Computed values

When Mn incorporated on the B sublattice (Mn$_{B}$) in c-boron nitride (charge +1, spin 1/2, about D2d symmetry, nucleus: B with 4 N at 1.54 to 1.57 Å, 2.62 Å from the atom with the most spin, mean of 8 alike) is calculated with DD-PBE0 on HSE06 geometries, the isotropic ¹¹B hyperfine coupling constant is 3.48 MHz, the b(¹¹B) (A∥ = a + 2b) is 1.53 MHz, the ¹¹B nuclear quadrupole coupling eQV_zz/h is -0.38 MHz and the local spin population from Voronoi analysis is 0.003 electrons.
We ran LDA on r²SCAN+rVV10 geometries on a wurtzite-structured ZnO(0001) thin film with nitrogen-terminated WN(0001) top and bottom electrodes shorted together (8 cation planes in the film, lattice mismatch taken up by straining the NiAs-type WN, sharp-interface monodomain model) (remark: the same calculation in HSE06 missed its lab check; an electrode reconstructed; a band edge is near the Fermi level in r2SCAN+rVV10, so carriers may spill into the film) and found that its Schottky barrier for electrons Φ$_{Bn}$ (P away from the contact) is -0.17 eV, its electron SBH at the interface on the head side of the polarization vector is 0.09 eV, its p-type SBH (polarization away from the interface) is 0.92 eV and its E$_F$ − E$_V$ at the interface that the polarisation points towards is 0.67 eV.
When vacancy-mediated migration of Ge in hexagonal niobium disilicide (NbSi$_2$) (P6$_2$22, No. 180) (substitutional on the Si site, paired with a Si vacancy, chemical potentials limited by the elemental phases or spontaneous vacancy formation, competing compounds neglected) is calculated with optB86b-vdW on r²SCAN geometries (remark: the same calculation in r2SCAN missed its lab check; diffusion in real samples may be far faster), the E$_a$ for diffusion, equilibrium c$_v$, Nb-rich is 2.28 eV and the E$_a$ for diffusion, equilibrium c$_v$, Si-rich is 3.08 eV.
When an ordered monolayer of the sulfonic acid C10H5F17O3S (R-SO3H → RSO3* + ½ H2, R = 1H,1H,2H,2H-perfluorodecyl) on bare Ag(111) is calculated with BEEF-vdW on rev-vdW-DF2 geometries (remark: not checked against measurements; a small difference, which magnifies errors), the differential reaction energy per molecule from 2.32 to 2.78 molecules/nm² (negative = favorable) is -2.2 eV and the differential reaction energy per molecule from 2.78 to 3.47 molecules/nm² (negative = favorable) is -1.5 eV.
When an O atom (bonded to 4 In; 3.62 Å from the defect) at an O vacancy holding one H (charge +1; as H on metal; the missing O was bonded to 2 In and 2 Zn; nearest metals In at 1.9 Å, Zn at 2.0 Å, Zn at 2.4 Å, In at 2.6 Å and Ga at 3.5 Å) in non-crystalline In–Ga–Zn oxide with [In]:[Ga]:[Zn] = 5:1:3 is calculated with r2SCAN meta-GGA (remark: such values missed their lab check; a learned potential made the glass), the C_Q (e²qQ/h) of ¹⁷O is 3.57 MHz and the electric-field-gradient (EFG) asymmetry η is 0.69.
We ran r²SCAN+rVV10//rev-vdW-DF2 on the NiSi$_2$(111) surface reaction Si$_3$H$_8$* → SiH$_3$SiHSiH$_3$* + H* (Si-terminated slab, 15.6 at./nm² of preadsorbed Si) (1.15 nm² surface supercell) (remark: the same calculation in rev-vdW-DF2 missed its lab check on clean surfaces' barriers) and found that its forward barrier E$_a$,fwd, referenced to the adsorbed reactant is 0.71 eV and its transition-state energy relative to the gas-phase reactant is 0.26 eV.
We ran HSE06 ΔSCF on r²SCAN+rVV10 geometries on a surface As atom (bonded to 2 Ga and In, and to F of the adsorbate; 0.6 Å below the adsorbate-free surface's top heavy atom) beside reacted XeF2 (split into Xe (with no bond to the surface), F (on Ga) and F (on As)) on In$_{0.5}$Ga$_{0.5}$As(110) (clean surface) (adsorption density 0.69 nm⁻²) (remark: its lab check passed, but had no case like this; the alloy is an ordered stand-in; other products may be lower) and found that its As 3d5/2 binding energy shift relative to the substrate peak is 1.47 eV.
When the reaction MoF5* → MoF4* + F* on Si-terminated tetragonal MoSi2(112) precovered with 16.9 Si per nm² (1.24 nm² cell) is calculated with rev-vdW-DF2 (remark: this method missed its lab check on clean surfaces' barriers; the surface itself rearranges; the layer rearranges into a lower form than its reference; an adsorbed state may be short-lived; a ligand has nearly left the adsorbed molecule; the layer has a lower arrangement that the search missed; counts from the reactant's rearranged layer; no saddle, as the path falls straight to the products), the energy barrier of the proposed pathway from the adsorbed reactant is 0.01 eV.